First-principles data

At the HISS level, a regular Si–Si bond with an extra N near the interface of SiO₂ on Si₀.₇₅Ge₀.₂₅(001) strained to the silicon lattice (in the Si₀.₇₅Ge₀.₂₅, 1.6 Å away from interface 1) (remark: one site in one model; shallow levels aren't counted; the defect moves or rebonds away from this site; its rebonding leaves an atom further out short of a bond) shows a stable charge state q at EF = EV (Si₀.₇₅Ge₀.₂₅) of 1 e and a q (EF at Si₀.₇₅Ge₀.₂₅ CBM) of -1 e.